Calculated properties

We ran r2SCAN+rVV10 on the etch step *Zn + *OH + HBr(g) → *Zn-Br + H2O(g) (HBr turning OH into H2O) on hydroxylated wurtzite ZnO(0001), with 5.6 bridging OH per nm² (1.08 nm² cell) (remark: not checked against measurements; no saddle was found; the polar slab has an unscreened field) and found that its energy barrier measured from the path's initial state is 0.00 eV.
We ran HSE06-D3(BJ)//r2SCAN+rVV10 with a ωB97M-V cluster correction on the etch step (*O)SiF3 + H(g) → *O• + SiHF3(g) (H• breaking the last Si-O back bond, from the Si side; once the site has reacted with 2 HF) on SiO2(101) (α-cristobalite) with 4.9 F nm⁻² (lateral cell area of 1.63 nm²) (remark: r2SCAN+rVV10 missed its lab check on barriers; semilocal DFT tends to lower or remove radicals' barriers) and found that its ΔE‡ relative to the adsorbed state is 2.45 eV, its energy of the TS referenced to the separated reactants is 2.49 eV, its activation energy of the reverse reaction, measured from the adsorbed products is 0.76 eV and its max_(i<j) (E_j − E_i) along the reaction path, including desorption is 2.49 eV.
When the reaction Ga(CH3)2* + H* → GaCH3* + CH4(g) (elimination from an adsorbed fragment; the group's CH3 leaves with the other site's H) at neighbouring atoms of two dimers in one row (Ge-Ga(CH3)2 and Ge-H) on otherwise H-covered Ge(001)-2×1 (2.56 nm² cell) is calculated with rev-vdW-DF2//r2SCAN+rVV10 (remark: not checked against measurements), the ΔE‡ is 1.45 eV and the reverse reaction barrier relative to the adsorbed product state is 1.49 eV.
When the etch step (*N)2SiF2 + H(g) → (*N)SiF2• + *NH (H• breaking the Si-N back bond, from the N side; once the site has reacted with 1 HF; the site also has a dative bond to *NH2) on NH2/NH-terminated β-Si3N4(0001) (6.0 and 6.0 nm⁻², respectively) (lateral cell area of 1.50 nm²) is calculated with r2SCAN+rVV10 (remark: this method missed its lab check on barriers; semilocal DFT tends to lower or remove radicals' barriers), the ΔE‡ relative to the adsorbed state is 0.49 eV, the energy of the TS referenced to the separated reactants is 0.41 eV and the overall barrier height, max(E_j − E_i) for state j after state i is 0.49 eV.
We ran RPBE//r2SCAN+rVV10 on the reaction AsH2C(CH3)3(g) → AsHC(CH3)3* + H* (dissociative adsorption) at the two atoms of one dimer (bare Si and bare Si) on otherwise hydrogen-covered silicon (001)-(2×1) surface (2.36 nm² slab cell) (remark: r2SCAN+rVV10 missed its lab check on barriers) and found that its transition-state energy relative to the adsorbed state is 0.33 eV, its apparent barrier referenced to separated reactants is 0.02 eV and its activation energy for the back reaction is 1.64 eV.
We ran optB88-vdW//r2SCAN+rVV10 on the reaction SiMe2(C2H4CF3)(NMe2) → SiMe2(C2H4CF3)* + NMe2* (SiMe2(C2H4CF3)(NMe2) = (dimethylamino)dimethyl(3,3,3-trifluoropropyl)silane) on bare W(110) (1.13 nm² cell) (remark: r2SCAN+rVV10 missed its lab check on barriers; a lower path may exist; crowded by its periodic images) and found that its ΔE‡ (from the adsorbed state) is 0.89 eV and its transition-state energy referenced to the reactants at infinite separation is -0.41 eV.
When the reaction HfCl4 → HfCl3* + Cl* (dissociative adsorption) on clean amorphous Al2O3 surface (periodic cell with a 1.11 nm² cross section) is calculated with rev-vdW-DF2//r2SCAN+rVV10 (remark: r2SCAN+rVV10 missed its lab check on barriers; one patch of a glass that a learned potential made), the transition-state energy above the adsorbed reactants is 0.13 eV, the E(TS) − E(separated reactants) is -2.72 eV and the backward energy barrier is 0.27 eV.
When the reaction pyridine → C5H5N* (in which its C bonds to the surface's O) on model Ru native oxide: disordered RuO2 overlayer on Ru(0001), 3.8 OH per nm² (lateral cell area: 1.57 nm²) is calculated with optB88-vdW//r2SCAN+rVV10 (remark: r2SCAN+rVV10 missed its lab check on barriers; a higher saddle may lie on the way; includes a rearrangement of the surface; its electronic state is in doubt; one patch of a glass that a learned potential made), the ΔE‡ (from the adsorbed state) is 1.94 eV.
When the reaction O-H* + AlEt3 → O-AlEt2* + C2H6 (first ligand exchange) on amorphous HfO2 with 6.7 OH per nm² (1.19 nm² cell) is calculated with HSE06-D3(BJ)//r2SCAN+rVV10 (remark: r2SCAN+rVV10 missed its lab check on barriers; one patch of a glass that a learned potential made), the transition-state energy relative to the adsorbed state is 0.57 eV, the apparent barrier referenced to separated reactants is -1.57 eV and the reverse reaction barrier relative to the adsorbed product state is 2.20 eV.
When the reaction MoO2Cl* + H2 → MoHOCl(OH)* on AlN(0001), with NH2 on three in four of the top Al atoms and NH3 on the rest, carrying the product of N-H* + MoO2Cl2 → N-MoO2Cl* + HCl (1.00 nm² cell) is calculated with HSE06-D3(BJ)//r2SCAN+rVV10 (remark: not checked against measurements; the polar slab has an unscreened field; the precursor's own reaction is doubtful; the reference surface relaxed to a lower form), the ΔE‡ (from the adsorbed state) is 1.62 eV, the transition-state energy referenced to the reactants at infinite separation is 1.51 eV and the reaction energy from the separated reactants to the adsorbed products is 0.62 eV.
When the reaction MoF6 → MoF5* + F* on Ru(0001) (clean surface) (lateral cell area: 1.01 nm²) is calculated with r2SCAN+rVV10 (remark: this method missed its lab check on barriers), the ΔE‡ (from the adsorbed state) is 0.05 eV and the transition-state energy referenced to the reactants at infinite separation is -2.28 eV.
We ran rev-vdW-DF2//r2SCAN+rVV10 on the reaction SiH2Cl2(g) → SiH2Cl* + Cl* (dissociative adsorption) at two neighbouring top atoms (bare Si and bare Si) on otherwise hydrogen-covered 4H-SiC(0001) (0.98 nm² slab cell) (remark: r2SCAN+rVV10 missed its lab check on barriers; a spin crossing wasn't calculated; its electronic state is in doubt) and found that its transition-state energy relative to the adsorbed state is -0.09 eV, its apparent barrier referenced to separated reactants is -0.40 eV, its activation energy for the back reaction is 2.64 eV and its overall kinetic barrier (largest cumulative energy climb between any state and a later one) is 0.00 eV.
When the reaction C4H10O3P* + H2O → BuPO3H2 + OH* at a full inhibitor layer of butylphosphonic acid (bound by BuPO3H2 → PC4H10O3* + ½ H2; 5.9 per nm²) on bare Mo(110) (1.54 nm² cell) is calculated with optB88-vdW//r2SCAN+rVV10 (remark: r2SCAN+rVV10 missed its lab check on layers' densities and losses; a higher saddle may lie on the way; includes a rearrangement of the surface; other bonds change too), the ΔE‡ (from the adsorbed state) is 0.78 eV.
We ran RPBE//r2SCAN+rVV10 on the reaction AsH3(g) → AsH2* + H* (dissociative adsorption) at two bonded surface atoms (bare Ge and bare Ge) on otherwise hydrogen-covered silicon (110) surface (1.25 nm² slab cell) (remark: r2SCAN+rVV10 missed its lab check on barriers) and found that its transition-state energy relative to the adsorbed state is 0.63 eV, its apparent barrier referenced to separated reactants is 0.62 eV and its activation energy for the back reaction is 1.69 eV.
When the reaction O-H* + O-Hf(C5H5)(NMe2)2* → (O)2Hf(C5H5)(NMe2)* + HNMe2 (later ligand exchange; following O-H* + HfCp(NMe2)3 → O-Hf(C5H5)(NMe2)2* + HNMe2; the grafted Hf is bonded to two O of the surface) on hydroxylated monoclinic ZrO2(-111), with 4.5 bridging OH per nm² (1.33 nm² cell) is calculated with HSE06-D3(BJ)//r2SCAN+rVV10 (remark: r2SCAN+rVV10 missed its lab check on barriers), the ΔE‡ is 0.43 eV, the reverse reaction barrier relative to the adsorbed product state is 0.47 eV and the ΔE‡_overall, largest rise from any state to a subsequent one, desorption step included is 0.45 eV.
We ran rev-vdW-DF2 on r2SCAN+rVV10 geometries on the reaction Si-N + HCl → Si-Cl + H-N of one molecule with one Si-N bond in amorphous hydrogenated silicon carbonitride (a-SiCN:H) containing 39 at.% hydrogen (Si36N22C28H54 model) (site-averaged over 3 representative bonds) (remark: barely checked against measurements; the glass is a bond-switching model; probably about 0.2 eV too low, to judge by coupled cluster on molecules; many such bonds gave no path; at some sites a higher saddle may lie on the way; at some sites the molecule is no longer intact at the start) and found that its activation energy E_a from the lowest-energy pre-reaction state at the bond is 0.98 eV.